Simulation summary

1. plutonium(III) chloride in P6_3/m: r2SCAN (remark: doubtful) density of states N(E) averaged over approximately EF ± 0.2 eV 1.238 states/eV per atom, electron spin polarization in an energy window around EF 100 %
2. Y3MoO6 in R-3: PBEsol formation enthalpy -3.08 eV atom⁻¹
3. ordered In0.4Ga0.2Al0.4N in I-4m2: evGW@r2SCAN calculated lowest direct band-gap energy E_dir 2.209 eV
4. ordered MgSiP0.5Sb0.5As in C2, -3% isotropic strain within the (001) plane: vdW-DF3-opt1 calculated lowest direct band-gap energy E_dir 0.825 eV
5. ordered In0.75Al0.25P0.25Sb0.75 in Amm2: MS-PBEl formation enthalpy -0.14 eV atom⁻¹
6. ZrAuAl in P-6m2: r2SCAN+rVV10 formation enthalpy -0.68 eV atom⁻¹
7. Sn3TaC in Pm-3m: SevenNet-l3i5 (machine-learned potential) (remark: without LO-TO splitting) top zone-centre optical mode 438 1/cm
8. HgBe3S2Se2 in Cmm2: r2SCAN+D3(BJ) (remark: doubtful: it includes the strain energy of another functional's geometry) formation enthalpy -0.79 eV atom⁻¹
9. RbK4AuP2 in R-3m: SCAN+rVV10 formation enthalpy -0.51 eV atom⁻¹
10. SrRhGa in P4/nmm: MACE-MPA-0 (machine-learned potential) bulk modulus K 30 GPa
11. TiMoGe2Si2 in Amm2, +2% strain along the [001] axis, no transverse cell relaxation: PBEsol (remark: without LO-TO splitting) top zone-centre optical mode 331 1/cm
12. CsRbAuP in P2_1/m: AK13 electron effective mass 0.49 m_e
13. CH2N4 in P1: r2SCAN+D3(BJ) lowest zone-center optical phonon frequency (negative if imaginary) 138.1 1/cm
14. SrAl2C2 in P-3m1, -1% biaxial strain in the (0001) plane: r2SCAN lattice parameter a 3.483 Å, lattice parameter c 6.610 Å, mass per unit volume 3.959 g/cc, mean NN distance 2.219 Å, minimum distance from C to its nearest neighbors 2.066 Å, d_max from C to its first coordination shell 2.150 Å
15. Zr2VTiSi4 in Pm: MACE-MPA-0 (machine-learned potential) (remark: without LO-TO splitting) top zone-centre optical mode 389 1/cm
16. tetradymite-type Bi2Te2Se in R-3m, under uniaxial strain of +1.5% in the [1-100] direction: GFN1-xTB (tight binding) lowest zone-center optical phonon frequency (negative if imaginary) 41.63 1/cm